First-principles data

We ran RPBE//rev-vdW-DF2 on the reaction NH3* → NH2* + H* on Ir(111) precovered with 1.2 (Cp) per nm² (1.61 nm² cell) (remark: the clean surface's cell may differ in width) and found that its E_TS(covered) − E_TS(clean), both relative to the gas phase is 0.15 eV. We ran RPBE//rev-vdW-DF2 on (CH₃)₃CNH₂* → (CH₃)₃CNH* + H* on ethylbenzene-precovered Mo(110) (1.7 molecules/nm²) (1.75 nm² cell, PhEt: ethylbenzene) (remark: the barrier may be too high, as the path starts above the reactants' lowest state; the layer rearranges into a higher form than its reference, and a lower one may exist; the search may have missed a lower arrangement of the layer; the clean surface's cell may differ in width) and found that its E_TS(covered) − E_TS(clean), both relative to the gas phase is 0.72 eV. We ran optB88-vdW//rev-vdW-DF2 on the surface reaction N₂H₄(ads) → NH₂NH(ads) + H(ads) on Cp-covered Ru(101̄5) (1.8 Cp nm⁻²) (A = 1.69 nm²) (remark: the same calculation in rev-vdW-DF2 missed its lab check on clean surfaces' barriers; the clean surface's cell may differ in width) and found that its E_TS(covered) − E_TS(clean), both relative to the gas phase is 0.26 eV. We ran r2SCAN+rVV10//rev-vdW-DF2 on the reaction SiH2I2* → SiHI2* + H* on Si-terminated IrSi(011) (axes b < a < c) precovered with 5.1 F per nm² (1.57 nm² cell) (remark: the same calculation in rev-vdW-DF2 missed its lab check on clean surfaces' barriers; the saddle is mainly another motion than the bond's breaking; the clean surface's value is doubtful) and found that its E_TS(covered) − E_TS(clean), both relative to the gas phase is -0.09 eV. When the surface step Rh(acac)(CO)₂* → Rh(acac)(CO)* + CO* on Al-precovered Rh(111) (11.4 Al/nm²) (1.57 nm² cell, acac: acetylacetonate) is calculated with r2SCAN+rVV10//rev-vdW-DF2 (remark: the same calculation in rev-vdW-DF2 missed its lab check on clean surfaces' barriers; the layer has a lower arrangement that the search missed; the surface itself rearranges; the search may have missed a lower arrangement of the layer; the slab's lower magnetic state isn't used; it binds differently on the clean surface), the E_TS(covered) − E_TS(clean), both relative to the gas phase is -0.31 eV. When the reaction Si3H8* → SiH3SiHSiH3* + H* on Co/Si-terminated CoSi(100) precovered with 1.3 iPr-amd per nm² (1.56 nm² cell, iPr-amd: N,N'-diisopropylacetamidinate) is calculated with rev-vdW-DF2 (remark: this method missed its lab check on clean surfaces' barriers; the clean surface's cell may differ in width; the clean surface's value is doubtful), the E_TS(covered) − E_TS(clean), both relative to the gas phase is 0.23 eV. We ran r2SCAN+rVV10//rev-vdW-DF2 on the decomposition of WOF* to WF* + O* over silicon-terminated tetragonal WSi₂(112) with preadsorbed fluorine (9.6 atoms/nm²) (A = 1.24 nm²) (remark: the same calculation in rev-vdW-DF2 missed its lab check on clean surfaces' barriers; the barrier may be too high, as the path starts above the reactants' lowest state; the surface itself rearranges; may include a further rebuilding of the surface) and found that its E_TS(covered) − E_TS(clean), both relative to the gas phase is 0.90 eV. We ran rev-vdW-DF2 on the reaction Si₃H₈* + Br* → SiH₃SiH₂SiH₂* + HBr* on Si-terminated Mo₃Si(110) precovered with 7.4 Br per nm² (A = 1.35 nm²) (remark: this method missed its lab check on clean surfaces' barriers; the barrier may be too high, as the path starts above the reactants' lowest state; the layer rearranges into a higher form than its reference, and a lower one may exist; it binds differently on the clean surface) and found that its E_TS(covered) − E_TS(clean), both relative to the gas phase is 3.90 eV. When the reaction TaF5* → TaF4* + F* on Si-terminated TaSi2(10-12) precovered with 3.9 N(CH3)2 per nm² (1.53 nm² cell) is calculated with r2SCAN+rVV10//rev-vdW-DF2 (remark: the same calculation in rev-vdW-DF2 missed its lab check on clean surfaces' barriers; the layer rearranges into a higher form than its reference, and a lower one may exist; it binds differently on the clean surface), the E_TS(covered) − E_TS(clean), both relative to the gas phase is 0.81 eV. We ran rev-vdW-DF2 on Ni(CH₂CHCH₂)₂* → Ni(CH₂CHCH₂)* + CH₂CHCH₂* on the Al/Ni-terminated NiAl(110) surface with 12.8 preadsorbed Al atoms/nm² (A = 0.94 nm²) (remark: this method missed its lab check on clean surfaces' barriers; the surface itself rearranges; it binds differently on the clean surface) and found that its E_TS(covered) − E_TS(clean), both relative to the gas phase is -1.11 eV. We ran rev-vdW-DF2 on the reaction Co(tmeda)Cl2* → Co(CH3N(CH3)CH2CHN(CH3)CH3)Cl2* + H* on Si-terminated CoSi2(111) precovered with 5.4 CH3 per nm² (1.49 nm² cell, tmeda: tetramethylethylenediamine) (remark: this method missed its lab check on clean surfaces' barriers; the surface itself rearranges; the clean surface was searched harder than the layer; only an estimate, as no saddle converged; the clean surface's value is doubtful) and found that its E_TS(covered) − E_TS(clean), both relative to the gas phase is 0.51 eV. We ran RPBE//rev-vdW-DF2 on the reaction HN(CH3)2* → N(CH3)2* + H* on Al-terminated γ-TiAl(110) precovered with 8.8 C per nm² (A = 1.37 nm²) (remark: the layer has a lower arrangement that the search missed; the surface itself rearranges; counts from the reactant's rearranged layer; may include a further rebuilding of the surface; the layer is metastable) and found that its E_TS(covered) − E_TS(clean), both relative to the gas phase is -1.19 eV. We ran r2SCAN+rVV10//rev-vdW-DF2 on AlH(CH₃)₂* → AlH(CH₃)* + CH₃* on PF₃-precovered (2.9 nm⁻²) Al/Ir-terminated IrAl(110) (A = 1.02 nm²) (remark: the same calculation in rev-vdW-DF2 missed its lab check on clean surfaces' barriers; the layer rearranges into a higher form than its reference, and a lower one may exist; the clean surface was searched harder than the layer) and found that its E_TS(covered) − E_TS(clean), both relative to the gas phase is 0.21 eV. We ran optB88-vdW//rev-vdW-DF2 on the reaction Si₂Cl₆* → 2 SiCl₃* on Si-terminated NbSi₂(101̄2) precovered with 3.9 Si per nm² (A = 1.53 nm²) (remark: the same calculation in rev-vdW-DF2 missed its lab check on clean surfaces' barriers; the search may have missed a lower arrangement of the layer; the clean surface's value is doubtful; DFT didn't follow the whole path; it binds differently on the clean surface) and found that its E_TS(covered) − E_TS(clean), both relative to the gas phase is -0.02 eV. When scission of Si₃H₈* into SiH₃SiH₂* and SiH₃* on Si-terminated TiSi₂ (111) in the C54 structure, precovered with 10.3 CH₃ per nm² (A = 1.36 nm²) is calculated with optB88-vdW//rev-vdW-DF2 (remark: the same calculation in rev-vdW-DF2 missed its lab check on clean surfaces' barriers; the layer has a lower arrangement that the search missed; the surface itself rearranges; may include a further rebuilding of the surface; only an estimate, as no saddle converged; it binds differently on the clean surface), the E_TS(covered) − E_TS(clean), both relative to the gas phase is 2.79 eV. When the reaction Cu(hfac)(vtms)* + H* → Cu(vtms)* + Hhfac* on Al-terminated θ-CuAl2(001) precovered with 13.7 H per nm² (1.83 nm² cell, Hhfac: hexafluoroacetylacetone (enol), hfac: hexafluoroacetylacetonate, vtms: vinyltrimethylsilane, SiC5H12) is calculated with RPBE//rev-vdW-DF2 (remark: the surface itself rearranges; the layer rearranges into a higher form than its reference, and a lower one may exist; may include a further rebuilding of the surface; it binds differently on the clean surface; the clean surface's cell may differ in width; the clean surface's value is doubtful), the E_TS(covered) − E_TS(clean), both relative to the gas phase is 2.13 eV. We ran RPBE//rev-vdW-DF2 on the reaction AlH(CH3)2* → AlH(CH3)* + CH3* on Al/Sc-terminated Al3Sc(111) precovered with 2.5 Me-amd per nm² (2.03 nm² cell, Me-amd: N,N'-dimethylacetamidinate) (remark: the barrier may be too high, as the path starts above the reactants' lowest state; the surface itself rearranges; the layer rearranges into a higher form than its reference, and a lower one may exist; the clean surface's cell may differ in width; the top lies below the separated reactants or products) and found that its E_TS(covered) − E_TS(clean), both relative to the gas phase is 0.22 eV. We ran rev-vdW-DF2 on the reaction SiH₃CH₃* → CH₃* + SiH₃* on Ru/Si-terminated CsCl-type RuSi(110) precovered with 14.4 Si per nm² (A = 0.97 nm²) (remark: this method missed its lab check on clean surfaces' barriers; it binds differently on the clean surface) and found that its E_TS(covered) − E_TS(clean), both relative to the gas phase is 1.95 eV. When the cleavage of Si₃H₈* into SiH₃SiH₂SiH₂* and H* on the (111) face of Ni/Si-terminated NiSi predosed with 1.3 iPr-amd per square nanometre (1.54 nm² cell, iPr-amd: N,N'-diisopropylacetamidinate) is calculated with RPBE//rev-vdW-DF2 (remark: getting through the layer probably has a higher barrier; the clean surface's cell may differ in width), the E_TS(covered) − E_TS(clean), both relative to the gas phase is 0.60 eV. We ran optB88-vdW//rev-vdW-DF2 on MoOCl₄* → MoCl₄* + O* on the Si-terminated tetragonal MoSi₂(112) surface with 3.2 N(CH₃)₂/nm² preadsorbed (A = 1.24 nm²) (remark: the same calculation in rev-vdW-DF2 missed its lab check on clean surfaces' barriers; only an estimate, as no saddle converged; the clean surface's value is doubtful; the top lies below the separated reactants or products) and found that its E_TS(covered) − E_TS(clean), both relative to the gas phase is 0.00 eV. When the dissociation of adsorbed H₂ into 2 adsorbed H on Al/Rh-terminated RhAl(110) precovered with H at 13.8 atoms/nm² (A = 1.01 nm²) is calculated with optB88-vdW//rev-vdW-DF2 (remark: the same calculation in rev-vdW-DF2 missed its lab check on clean surfaces' barriers; getting through the layer probably has a higher barrier; it binds differently on the clean surface), the E_TS(covered) − E_TS(clean), both relative to the gas phase is 0.63 eV.